rev-vdW-DF2//r²SCAN+rVV10 predicts that the reaction O-[C10H23Si]* + HfCl4 → O-HfCl3* + [C10H23Si]Cl at a full inhibitor layer of (dimethylamino)dimethyl(octyl)silane (bound by SiMe2(nOct)(NMe2) + H* → SiC10H23* + C2H7N; 2.8 per nm²) on amorphous SiO2 with 4.1 OH per nm² (1.45 nm² cell) (remark: not checked against measurements; an unconfirmed saddle; one patch of a glass that a learned potential made; the slab has a lower form) has a transition-state energy (relative to the separated reactants) of 1.85 eV and an activation barrier (from the adsorbed state) of 2.41 eV.

HSE06-D3(BJ)//r²SCAN+rVV10 gives the reaction [C3H3N2]H* + HfCl4 → [C3H3N2]HfCl3* + HCl at a full inhibitor layer of imidazole (bound by imidazole + OH* → C3H3N2* + H2O; 3.3 per nm²) on a-HfO2 with a surface OH coverage of 6.7 per nm² (1.19 nm² cell) (remark: not checked against measurements; an unconfirmed saddle; one patch of a glass that a learned potential made) a transition-state energy (relative to the separated reactants) of -0.07 eV and an activation barrier (from the adsorbed state) of 2.31 eV.

optB88-vdW//r²SCAN+rVV10 predicts that the reaction Cu(hfac)2 → Cu(hfac)* + hfac* (Cu(hfac)2 = bis(hexafluoroacetylacetonato)copper) at a full inhibitor layer of aniline (bound by aniline → C6H6N* + ½ H2; 1.9 per nm²), less one molecule per cell, on bare Ru(0001) (1.57 nm² cell) (remark: not checked against measurements; from a constrained structure, not a true saddle) has a transition-state energy (relative to the separated reactants) of -3.79 eV and a shift of the transition-state energy by the inhibitor (inhibited less uninhibited surface, each at its best site) of 0.04 eV.

optB88-vdW//r²SCAN+rVV10 gives the reaction AlEt3 → C6H14Al* + H* (by C-H scission; AlEt3 = triethylaluminium) at a full inhibitor layer of aniline (bound by aniline → C6H6N* + ½ H2; 5.4 per nm²) on bare Cu(111) surface (1.48 nm² cell) (remark: not checked against measurements; from a constrained structure, not a true saddle) a transition-state energy (relative to the separated reactants) of 3.70 eV, an activation barrier (from the adsorbed state) of 4.41 eV and a shift of the transition-state energy by the inhibitor (inhibited less uninhibited surface, each at its best site) of 3.87 eV.

r²SCAN+rVV10 predicts that the reaction ZnEt2 → ZnEt* + Et* (ZnEt2 = diethylzinc) at a full inhibitor layer of butanethiol (bound by BuSH → C4H9S* + ½ H2; 5.6 per nm²), less one molecule per cell, on bare TiN(100) surface (1.78 nm² cell) (remark: not checked against measurements; other bonds change too; the inhibitors move aside, over an unknown barrier; the reference layer relaxed to a lower form; the top may be a constrained point on the way into the layer) has a transition-state energy (relative to the separated reactants) of 0.45 eV and a shift of the transition-state energy by the inhibitor (inhibited less uninhibited surface, each at its best site) of 0.37 eV.

rev-vdW-DF2//r²SCAN+rVV10 gives the reaction Ru(dmpd)2 → Ru(dmpd)* + dmpd* (Ru(dmpd)2 = bis(2,4-dimethylpentadienyl)ruthenium) on bare Pt(111) surface (1.07 nm² cell) (remark: r2SCAN+rVV10 missed its lab check on barriers; a higher saddle may lie on the way; an unconfirmed saddle; its electronic state is in doubt) a transition-state energy (relative to the separated reactants) of -0.67 eV.

r²SCAN+rVV10 gives the reaction O-H* + MoO2(acac)2 → O-MoO2(acac)* + Hacac (MoO2(acac)2 = bis(acetylacetonato)dioxomolybdenum) at a full inhibitor layer of (dimethylamino)trimethylsilane (bound by SiMe3(NMe2) + H* → SiC3H9* + C2H7N; 2.7 per nm²), less one molecule per cell, on amorphous Al2O3 with 7.2 OH per nm² (1.11 nm² cell) (remark: not checked against measurements; one patch of a glass that a learned potential made; the slab has a lower form) a transition-state energy (relative to the separated reactants) of -0.62 eV, a reaction energy (from the separated reactants to the adsorbed products) of -1.54 eV and a reaction energy (from the separated reactants to the separated products) of -0.77 eV.

r²SCAN+rVV10 predicts that the reaction Hf(MeCp)2Me2 → Hf(MeCp)Me2* + MeCp* (Hf(MeCp)2Me2 = dimethylbis(methylcyclopentadienyl)hafnium) at a full inhibitor layer of butanethiol (bound by BuSH → C4H9S* + ½ H2; 6.1 per nm²) on bare W(110) surface (1.48 nm² cell) (remark: not checked against measurements; a structure isn't fully relaxed; a surface atom is drawn up, over an unknown barrier; its electronic state is in doubt; the inhibitors move aside, over an unknown barrier; the top may be a constrained point on the way into the layer) has a transition-state energy (relative to the separated reactants) of 9.79 eV.

HSE06-D3(BJ)//r²SCAN+rVV10 gives the reaction O-[C6H11]* + HfCl4 → O-HfCl3* + [C6H11]Cl* at a full inhibitor layer of 3-hexyne (bound by hexyne + H* → C6H11*; 2.8 per nm²), less one molecule per cell, on wurtzite-structure (B4) CoO(0001) with 5.7 bridging OH per nm², standing in for the native oxide of cobalt (1.40 nm² cell) (remark: not checked against measurements; an unconfirmed saddle) a transition-state energy (relative to the separated reactants) of 0.08 eV and an activation barrier (from the adsorbed state) of 3.44 eV.

r²SCAN+rVV10 gives the reaction [O]* + Mo(cht)(CO)3 → [O]Mo(cht)(CO)2* + CO (Mo(cht)(CO)3 = tricarbonyl(cycloheptatriene)molybdenum) at a full inhibitor layer of acetic acid (bound by AcOH → C2H3O* + O* + ½ H2; 3.9 per nm²) on bare Mo(110) surface (1.54 nm² cell) (remark: not checked against measurements; from a constrained structure, not a true saddle) a transition-state energy (relative to the separated reactants) of 0.40 eV and an activation barrier (from the adsorbed state) of 1.23 eV.

optB88-vdW//r²SCAN+rVV10 gives the reaction Hf(NEtMe)4 → Hf(NEtMe)3* + NEtMe* (with further changes of bonds; Hf(NEtMe)4 = tetrakis(ethylmethylamido)hafnium) on ZnO(0001) (wurtzite, hydroxylated, bridging OH 5.6/nm²) (1.08 nm² cell) (remark: r2SCAN+rVV10 missed its lab check on barriers; crowded by its periodic images; the polar slab has an unscreened field) a transition-state energy (relative to the separated reactants) of -2.59 eV.

r²SCAN+rVV10 predicts that the reaction [C6H6N]* + Ru(EtCp)2 → EtCp* + [C6H6N]Ru(EtCp) (Ru(EtCp)2 = bis(ethylcyclopentadienyl)ruthenium) at a full inhibitor layer of aniline (bound by aniline + OH* → C6H6N* + H2O; 3.3 per nm²) on hexagonal La2O3(0001) surface with a hydroxyl density of 10.0 OH/nm² (1.20 nm² cell) (remark: not checked against measurements; from a constrained structure, not a true saddle; the slab has a lower form; the surface has many forms, and lower ones may exist) has a transition-state energy (relative to the separated reactants) of 4.86 eV and an activation barrier (from the adsorbed state) of 5.65 eV.

optB88-vdW//r²SCAN+rVV10 gives the reaction Hf(NMe2)4 → Hf(NMe2)3* + NMe2* (Hf(NMe2)4 = tetrakis(dimethylamido)hafnium) at a full inhibitor layer of pyridine (bound by pyridine → C5H4N* + H*; 2.0 per nm²) on amorphous MoO3 with 4.1 OH per nm² (a model of molybdenum's native oxide) (1.46 nm² cell) (remark: not checked against measurements; a surface atom is drawn up, over an unknown barrier; from a constrained structure, not a true saddle; its electronic state is in doubt; one patch of a glass that a learned potential made) a transition-state energy (relative to the separated reactants) of -1.20 eV, an activation barrier (from the adsorbed state) of 0.12 eV and a shift of the transition-state energy by the inhibitor (inhibited less uninhibited surface, each at its best site) of 0.17 eV.

optB88-vdW//r²SCAN+rVV10 predicts that the reaction Ru(acac)2(CO)2 → RuC12H14O6* (in which its C bonds to the surface's O; Ru(acac)2(CO)2 = bis(acetylacetonato)dicarbonylruthenium) on hydroxylated monoclinic ZrO2(-111), with 4.5 bridging OH per nm² (1.33 nm² cell) (remark: r2SCAN+rVV10 missed its lab check on barriers; the saddle may be that of another motion) has a transition-state energy (relative to the separated reactants) of 0.75 eV.

rev-vdW-DF2//r²SCAN+rVV10 predicts that the reaction CoCp(CO)2 → Co(CO)2* + C5H5* (CoCp(CO)2 = dicarbonyl(cyclopentadienyl)cobalt) at a full inhibitor layer of aniline (bound by aniline → C6H6N* + ½ H2; 2.0 per nm²), less one molecule per cell, on bare Co(0001) surface (1.47 nm² cell) (remark: not checked against measurements; from a constrained structure, not a true saddle; other bonds change too) has a transition-state energy (relative to the separated reactants) of -1.39 eV, an activation barrier (from the adsorbed state) of 1.33 eV and a shift of the transition-state energy by the inhibitor (inhibited less uninhibited surface, each at its best site) of 0.85 eV.

rev-vdW-DF2//r²SCAN+rVV10 predicts that the reaction MoO2Cl2 → MoOCl2(H)* + O* (in which the surface's Si-Ge bond parts, with what it took from the surface in brackets, with further changes of bonds) on Si0.5Ge0.5(100) with OH on each dimer's Si and H on its Ge, on alternate sides of the row (1.22 nm² cell) (remark: r2SCAN+rVV10 missed its lab check on barriers; one random arrangement of the alloy) has a transition-state energy (relative to the separated reactants) of 0.01 eV.